Compound & System & Theory & Remark & net Bader charge of the ruthenium atom in the ground state [e] & Atoms-in-molecules (AIM) charge on Ru with the core vacancy present and its charge counted [e] \\
\hline
O-precovered Ru(0001) (0.25 ML, hcp sites, 2×2) & surface Ru atom (bonded to H and 9 Ru, and to C and Mo of the adsorbate; 1.1 Å below the adsorbate-free surface's top heavy atom) beside intact adsorbed Mo(C6H6)2, adsorption density 0.99 nm⁻² & r²SCAN on r²SCAN+rVV10 geometries & partly dissociated, with a bond stretched by over 18%; at best metastable, as a reacted form is lower; a bond of the surface opens & 0.03 & -0.24 \\